{"compound": "gallium nitride (GaN)", "system": "(O_N–Mn_Ga) defect complex, charge +1, spin 2, about Cs symmetry, nucleus: Mn with 3 N at 1.93 to 1.94 Å and 1 O at 2.15 Å, part of the defect and with the most spin", "method": "PBEsol on HSE06 geometries", "remark": "transition-metal guests' couplings missed their lab check; the orbital term is left out, and may be large", "⁵⁵Mn isotropic hyperfine coupling constant [MHz]": -52.8, "⁵⁵Mn anisotropic hyperfine coupling b (A∥ = a + 2b) [MHz]": 22.0}